First-principles data

r2SCAN meta-GGA gives Tb2Ti2O5S2 (I4/mmm) (at 600 K) a κph ∥ a of 4.4 W/m·K, a b-direction phonon thermal conductivity kph of 4.4 W/m·K and a lattice thermal conductivity along the c axis of 2.0 W/m·K. r²SCAN+rVV10 predicts that K3AcBi2S6 (C2/m) (at 300 K) has a κph ∥ a of 1.7 W/m·K, a b-direction phonon thermal conductivity kph of 1.5 W/m·K and a lattice thermal conductivity along the c axis of 1.1 W/m·K. r²SCAN+rVV10 predicts that Y2Se2S (Immm) (at 600 K) has a κph ∥ a of 5.1 W/m·K, a b-direction phonon thermal conductivity kph of 4.5 W/m·K and a lattice thermal conductivity along the c axis of 2.1 W/m·K. r2SCAN meta-GGA predicts that K2ReH9 (P-62m) (at 300 K) has a κL of 1.1 W/m·K, a κL (isotopically pure) of 1.1 W/m·K, a phonon thermal conductivity for a grain size of 100 nm of 0.97 W/m·K, a lattice heat diffusivity of 0.74 mm²/s, an isochoric heat capacity Cv of 1.54 MJ/(m³ K) and an anharmonic linewidth/frequency (heat-capacity-weighted, %) of 7.1. r2SCAN meta-GGA predicts that IrP2 (P21/c) (at 600 K) has a κph ∥ a of 22 W/m·K, a b-direction phonon thermal conductivity kph of 24 W/m·K and a lattice thermal conductivity along the c axis of 25 W/m·K. r2SCAN meta-GGA gives KLiSi2O5 (P21) (at 600 K) a κL of 1.7 W/m·K, a κL (isotopically pure) of 1.7 W/m·K, a phonon thermal conductivity for a grain size of 100 nm of 1.7 W/m·K, a lattice heat diffusivity of 0.62 mm²/s, an isochoric heat capacity Cv of 2.76 MJ/(m³ K) and an anharmonic linewidth/frequency (heat-capacity-weighted, %) of 5.9. r2SCAN meta-GGA gives CaGeF6 (R-3) (at 300 K) a κL of 1.9 W/m·K, a κL (isotopically pure) of 1.9 W/m·K, a phonon thermal conductivity for a grain size of 100 nm of 1.6 W/m·K, a lattice heat diffusivity of 0.80 mm²/s, an isochoric heat capacity Cv of 2.34 MJ/(m³ K) and an anharmonic linewidth/frequency (heat-capacity-weighted, %) of 6.1. r²SCAN+rVV10 predicts that GaSiAsS (P3m1) (at 300 K) has a κph ∥ a of 46 W/m·K, a b-direction phonon thermal conductivity kph of 46 W/m·K and a lattice thermal conductivity along the c axis of 2.6 W/m·K. r2SCAN meta-GGA gives Gd4Zr3O12 (P1) (at 300 K) a κL of 2.4 W/m·K, a κL (isotopically pure) of 2.4 W/m·K, a phonon thermal conductivity for a grain size of 100 nm of 1.8 W/m·K, a lattice heat diffusivity of 0.98 mm²/s, an isochoric heat capacity Cv of 2.46 MJ/(m³ K) and an anharmonic linewidth/frequency (heat-capacity-weighted, %) of 3.6. r2SCAN meta-GGA gives C40 CrSi2 (P6222) (at 600 K) a κL of 13 W/m·K, a κL (isotopically pure) of 14 W/m·K, a phonon thermal conductivity for a grain size of 100 nm of 11 W/m·K, a lattice heat diffusivity of 4.0 mm²/s, an isochoric heat capacity Cv of 3.38 MJ/(m³ K) and an anharmonic linewidth/frequency (heat-capacity-weighted, %) of 0.77. r²SCAN+rVV10 gives chalcopyrite CdSnSb2 (at 600 K) a κL of 2.2 W/m·K, a κL (isotopically pure) of 2.2 W/m·K, a phonon thermal conductivity for a grain size of 100 nm of 1.3 W/m·K, a lattice heat diffusivity of 1.9 mm²/s, an isochoric heat capacity Cv of 1.19 MJ/(m³ K) and an anharmonic linewidth/frequency (heat-capacity-weighted, %) of 4.0. r2SCAN meta-GGA gives Na2LiIrO4 (P2/m) (at 600 K) a κph ∥ a of 2.0 W/m·K, a b-direction phonon thermal conductivity kph of 6.0 W/m·K and a lattice thermal conductivity along the c axis of 2.3 W/m·K.